DFT results

With r²SCAN+rVV10, we obtain for monoclinic AlCdSiN3 (P2_1, #4) a harmonic mean of the directional hole effective masses of 1.116 m0. With LDA, we obtain for monoclinic TlRbS5 (Cm, #8) a harmonic mean of the directional hole effective masses of 0.966 m0, a G_VRH of 10.98 GPa, a Young's modulus E in the Hill approximation of 27.52 GPa, a Poisson's ratio ν_H in the Hill approximation of 0.253 and a longitudinal wave speed c_L in a polycrystal of 2.773 km/s.